Q: What does rev-vdW-DF2 give for the band of the antisymmetric deformation of CH3 bonded to Si (6 modes per cell) at the reacting site after the step O-H* + SiMe3(NMe2) → O-SiMe3* + HNMe2 on dried amorphous SiO2 slab with a free OH coverage of 1.4 per nm² and strained Si exposed at the surface (1.5 nm² per periodic cell) (remark: such values missed their lab check in r2SCAN+rVV10; one small patch, and a learned potential made the glass; the product may have lower forms)?
A: The intensity-weighted mean harmonic frequency is 1408 cm⁻¹.

Task: estimate the HSE06 at r2SCAN's lattice result for the Te-O pair (Te_{Si}–O_{i}) in diamond cubic Si in Fd-3m (charge +1, Cs symmetry, local vibrational mode: the 2nd highest of 2, mostly of atoms other than the defect's O).
Answer: harmonic vibrational frequency (64-site supercell, single k-point) 649 cm⁻¹

Q: What does HSE06 at r2SCAN's lattice give for the C-N pair (C_{Si}–N_{C}) in 4H-SiC in P6_3mc (4H polytype, charge +1, Cs symmetry, local vibrational mode: the highest of 3) (remark: may lie within the host's longitudinal optical band)?
A: The harmonic frequency ω is 1035 cm⁻¹.

Q: What does HSE06 at r2SCAN's lattice give for Si on Hf's site next to interstitial Li in monoclinic HfO2 in P21/c (charge -1, C1 symmetry, local vibrational mode: the only one, mainly a stretch of O-Si) (remark: its lab check passed, but had no case like this; may lie within the host's longitudinal optical band)?
A: The harmonic frequency ω is 849 cm⁻¹.